| Compound | System | Theory | Remark | Ratio of the Eckart tunneling-corrected to the uncorrected rate constant for the highest TS at 100 °C | Ratio of the Eckart tunneling-corrected to the uncorrected rate constant for the highest TS at 200 °C | Ratio of the Eckart tunneling-corrected to the uncorrected rate constant for the highest TS at 300 °C | Ratio of the Eckart tunneling-corrected to the uncorrected rate constant for the highest TS at 400 °C |
|---|---|---|---|---|---|---|---|
| ligand-exchange pathway from SiH₃N(CH₃)₂ + BBr₃ to SiH₂BrN(CH₃)₂ + BHBr₂ in the gas phase | - | ωB97M-V//ωB97X-D3(BJ) | - | 1 | 1 | 1 | 1 |
| Pt(CH₂CHCH₂)₂ + CH₃OH → PtH(CH₂CHCH₂)₂(CH₃O) (gas phase, oxidative addition) | - | ωB97M-V//ωB97X-D3(BJ) | - | 2.4 | 1.7 | 1.4 | 1.3 |
| gas-phase ligand metathesis Ti(N(CH₃)₂)4 + SiH(CH₃)₃ → TiH(N(CH₃)₂)3 + Si(CH₃)₃(N(CH₃)₂) | - | ωB97M-V//ωB97X-D3(BJ) | - | 1 | 1 | 1 | 1 |
| reaction Hf(N(CH₃)₂)4(g) + SiH₂Cl₂(g) → Hf(N(CH₃)₂)3(SiHCl₂)(g) + HN(CH₃)₂(g) | - | ωB97M-V//ωB97X-D3(BJ) | - | 1.3 | 1.2 | 1.1 | 1.1 |
| ligand-exchange pathway from TaH₃(CH₃O)₂ + AlH₃ to TaH₄(CH₃O) + AlH₂(CH₃O) in the gas phase | - | ωB97M-V//ωB97X-D3(BJ) | - | 1 | 1 | 1 | 1 |
| gas-phase reaction Ti(N(CH3)2)4 + SiH3NHSiH3 → Ti(N(SiH3)2)(N(CH3)2)3 + HN(CH3)2 | second reactant: a molecular model of an imide bridge; surface modeled: silicon nitride | ωB97M-V//ωB97X-D3(BJ) | - | 1 | 1 | 1 | 1 |
| ligand-exchange pathway from SiH₂F₂ + BH₃ to SiH₃F + BH₂F in the gas phase | - | ωB97M-V//ωB97X-D3(BJ) | - | 1 | 1 | 1 | 1 |
| insertion reaction CrO₂Cl₂ + SiF₂ → CrO₂(SiClF₂)Cl in the gas phase | - | ωB97M-V//ωB97X-D3(BJ) | - | 1 | 1 | 1 | 1 |
| Pt(CH₃)₂(cod) + SiHCl₃ → Pt(SiCl₃)(CH₃)(cod) + CH₄ (silylation, gas phase) | cod: 1,5-cyclooctadiene | ωB97M-V//ωB97X-D3(BJ) | - | 1 | 1 | 1 | 1 |
| gas-phase reaction Ru(OH)₂F₃ + H₂O → Ru(OH)₃F₂ + HF | - | ωB97M-V//ωB97X-D3(BJ) | - | 1.4 | 1.3 | 1.2 | 1.1 |
| abstraction reaction IrCl(CO)₃ + CH₃ → Ir(CO)₃ + CH₃Cl in the gas phase | - | ωB97M-V//ωB97X-D3(BJ) | - | 1.2 | 1.1 | 1.1 | 1.1 |
| the gas-phase ligand exchange Co(Me-amd)2 + BH3 → CoH(Me-amd) + BH2N(C(CH3)(NCH3))(CH3) | Me-amd: N,N'-dimethylacetamidinate | ωB97M-V//ωB97X-D3(BJ) | - | 1 | 1 | 1 | 1 |
| SiH(CH₃)₃ + SiH₃N(CH₃)₂ → SiH(CH₃)₂(N(CH₃)₂) + SiH₃CH₃ ligand-transfer reaction in the gas phase | - | ωB97M-V//ωB97X-D3(BJ) | - | 1 | 1 | 1 | 1 |
| gas-phase reaction Ni(dmap)2 + CH₃ → Ni(CH₃N(CH₂)CH₂CH(CH₃)O)(dmap) + CH₄ | dmap: 1-dimethylamino-2-propoxide | ωB97M-V//ωB97X-D3(BJ) | spin-contaminated | 12 | 4.1 | 2.5 | 1.9 |
| gas-phase oxidative addition Rh(C2H4)(acac) + N2H4 → Rh(C2H4)(acac)(NH2)2 | acac: acetylacetonate | ωB97M-V//ωB97X-D3(BJ) | spin-contaminated | 3.2 | 2 | 1.6 | 1.4 |
| gas-phase reaction WO₂(OH)Cl + H₂O → WO₂(OH)₂ + HCl | - | ωB97M-V//ωB97X-D3(BJ) | - | 1.5 | 1.3 | 1.2 | 1.1 |
| the gas-phase protolysis SiH2ClN(CH3)2 + HCl → SiHCl2N(CH3)2 + H2 | - | ωB97M-V//ωB97X-D3(BJ) | - | 1.4 | 1.2 | 1.1 | 1.1 |
| the gas-phase ligand exchange ReF6 + Zn(C2H5)2 → Re(C2H5)F5 + Zn(C2H5)F | - | ωB97M-V//ωB97X-D3(BJ) | - | 1 | 1 | 1 | 1 |
| gas-phase reaction BCl₃ + PH₃ → BCl₂PH₂ + HCl | - | ωB97M-V//ωB97X-D3(BJ) | - | 2.4 | 1.7 | 1.4 | 1.3 |
| ligand-exchange pathway from AlH₂(C₂H₅) + SiH₄ to AlH₃ + SiH₃CH₂CH₃ in the gas phase | - | ωB97M-V//ωB97X-D3(BJ) | - | 1.1 | 1.1 | 1 | 1 |
| protolytic ligand substitution of ReF₆(g) with CH₃CH(CH₃)OH(g) that produces Re(CH₃CH(CH₃)O)F₅(g) and releases HF(g) | - | ωB97M-V//ωB97X-D3(BJ) | - | 1.1 | 1.1 | 1.1 | 1 |
| vapor-phase oxidative insertion of the acetylacetonate complex Cu(acac) into CH₃CH₂I yielding Cu(C₂H₅)(acac)I | acac: acetylacetonate | ωB97M-V//ωB97X-D3(BJ) | - | 1 | 1 | 1 | 1 |
| ligand-exchange pathway from BBr₂CH₃ + Al(CH₃)₃ to BBr(CH₃)₂ + Al(CH₃)₂Br in the gas phase | - | ωB97M-V//ωB97X-D3(BJ) | - | 1 | 1 | 1 | 1 |
| ligand-exchange pathway from Mo(CH₂CHCH₂)₄ + BH₃ to MoH(CH₂CHCH₂)₃ + BH₂CH₂CHCH₂ in the gas phase | - | ωB97M-V//ωB97X-D3(BJ) | - | 1.1 | 1 | 1 | 1 |